Calculated properties

MnCaF6 (space group C2/m, no. 12) / PET-OMat-S (machine-learned potential) / lowest zone-center optical phonon frequency (negative if imaginary) 69.66 1/cm
Cs2SrSn2S4 (space group C2/m) / PBEsol / lowest zone-center optical phonon frequency (negative if imaginary) 23.08 1/cm
Ru5Ta2As (space group Pbam, no. 55) / PET-MAD-S 1.6 (machine-learned potential) / lowest zone-center optical phonon frequency (negative if imaginary) 73.02 1/cm
BeZnS2 (space group I-42d) / PET-OMat-S+D3(BJ) (machine-learned potential) / lowest zone-center optical phonon frequency (negative if imaginary) 111.4 1/cm
Zn2Cd2MgS5 (space group Imm2, no. 44) / PET-OMAD-S (machine-learned potential) / lowest zone-center optical phonon frequency (negative if imaginary) 42.47 1/cm
AuHf4C2P (space group P-6m2, no. 187) / PBEsol / lowest zone-center optical phonon frequency (negative if imaginary) 60.05 1/cm
Ni2Pt3Co2Fe (space group P4mm, no. 99) / PBEsol / lowest zone-center optical phonon frequency (negative if imaginary) 57.89 1/cm
Pt6IrFe (space group I4/mmm, no. 139) / PET-OMat-S (machine-learned potential) / lowest zone-center optical phonon frequency (negative if imaginary) 74.78 1/cm
PdPt2Ge4 (space group R-3m, no. 166) / PBEsol / lowest zone-center optical phonon frequency (negative if imaginary) 34.04 1/cm
AlCa2Sr (space group P4/mmm, no. 123) / PBEsol / lowest zone-center optical phonon frequency (negative if imaginary) 65.80 1/cm
CrMoV2 (space group Fm-3m, no. 225) / MACE-MPA-0 (machine-learned potential) / lowest zone-center optical phonon frequency (negative if imaginary) 244.6 1/cm
Zr3S5Te (space group P31m, no. 157) / rVV10 / lowest zone-center optical phonon frequency (negative if imaginary) 62.64 1/cm
V4ZnGeC2 (space group P-6m2) / PBEsol / lowest zone-center optical phonon frequency (negative if imaginary) 100.8 1/cm
RuY2F2 (space group I4/mmm, no. 139) / PET-MAD-S 1.6 (machine-learned potential) / lowest zone-center optical phonon frequency (negative if imaginary) 101.7 1/cm
Cu3AgNi (space group R3m, no. 160) / PBEsol / lowest zone-center optical phonon frequency (negative if imaginary) 60.81 1/cm
Pb6S5Te (space group C2/m) / PBEsol / lowest zone-center optical phonon frequency (negative if imaginary) 16.49 1/cm
Ir2HfSc2 (space group P-3m1, no. 164) / PET-OMAD-S (machine-learned potential) / lowest zone-center optical phonon frequency (negative if imaginary) 122.2 1/cm
AuTa5 (space group Cmmm, no. 65) / PET-MAD-S 1.6 (machine-learned potential) / lowest zone-center optical phonon frequency (negative if imaginary) 72.67 1/cm
Al5Ag4 (space group P-1, no. 2) / PBEsol / lowest zone-center optical phonon frequency (negative if imaginary) 72.87 1/cm
Ag2CaS2 (space group P-3m1, no. 164) / LDA / lowest zone-center optical phonon frequency (negative if imaginary) 83.24 1/cm
Sn3Zr2S7Se3 (space group Cm, no. 8) / rVV10 / lowest zone-center optical phonon frequency (negative if imaginary) 40.66 1/cm
RuCrNbTa (space group P4mm, no. 99) / MACE-MPA-0 (machine-learned potential) / lowest zone-center optical phonon frequency (negative if imaginary) 111.7 1/cm
Fe7Mn (space group I4/mmm, no. 139) / PBEsol / lowest zone-center optical phonon frequency (negative if imaginary) 203.9 1/cm
PtFeTi2Sb2 (space group I-42d, no. 122) / MACE-MPA-0 (machine-learned potential) / lowest zone-center optical phonon frequency (negative if imaginary) 90.17 1/cm